1. B$_3$P$_2$As [Pmm2, #25], under 4 GPa: PBEsol maximum first-shell B–neighbour separation r$_{max}$ 2.042 Å, relative volume change -2.362 %
2. Cr$_2$B$_3$ [Cmcm, #63]: r²SCAN maximum first-shell B–neighbour separation r$_{max}$ 1.763 Å
3. Cr3B4 [Immm], at 8 GPa: r²SCAN maximum first-shell B–neighbour separation r$_{max}$ 1.737 Å, relative volume change -2.346 %
4. B$_4$N$_2$PSb [Cm, #8], (100) in-plane biaxial strain of -3%: r2SCAN+rVV10 maximum first-shell B–neighbour separation r$_{max}$ 1.516 Å, strain along the (100) plane normal 2.435 %
5. Mn$_2$B [Fddd, #70], (100) in-plane biaxial strain of +3%: r²SCAN maximum first-shell B–neighbour separation r$_{max}$ 2.197 Å, strain along the (100) plane normal -1.762 %
6. K$_4$NaLiB$_2$P$_4$ [Cm, #8], under 3 GPa: r²SCAN maximum first-shell B–neighbour separation r$_{max}$ 1.757 Å, relative volume change -9.840 %
7. FeB$_4$ [Pnnm, #58], (001) in-plane biaxial strain of -3%: r²SCAN maximum first-shell B–neighbour separation r$_{max}$ 2.098 Å, strain along the (001) plane normal 1.836 %
8. FeCoNi6B4 [Amm2], at 12 GPa: r²SCAN maximum first-shell B–neighbour separation r$_{max}$ 2.151 Å, relative volume change -4.162 %
9. GaB2As2Sb [Imm2], -0.5% biaxial strain in the (100) plane: r²SCAN maximum first-shell B–neighbour separation r$_{max}$ 2.292 Å, strain along the (100) plane normal 0.322 %
10. BAlN2 [Pca21], -3% biaxial strain in the (001) plane: r²SCAN maximum first-shell B–neighbour separation r$_{max}$ 1.657 Å, strain along the (001) plane normal 2.326 %
11. MnB4 [Pnnm]: PBEsol maximum first-shell B–neighbour separation r$_{max}$ 2.133 Å
12. AlBPSb [Pm, #6], (001) in-plane biaxial strain of -2%: r²SCAN maximum first-shell B–neighbour separation r$_{max}$ 2.296 Å, strain along the (001) plane normal 1.415 %
13. Sr$_2$PbB$_3$P$_3$O$_{15}$ [C2, #5], +3% axial strain in the [100] direction: r²SCAN maximum first-shell B–neighbour separation r$_{max}$ 1.525 Å, average lateral strain -0.676 %
14. Ga2AlB2As5 [Cm], +1% biaxial strain in the (010) plane: r²SCAN maximum first-shell B–neighbour separation r$_{max}$ 2.222 Å, strain along the (010) plane normal -0.410 %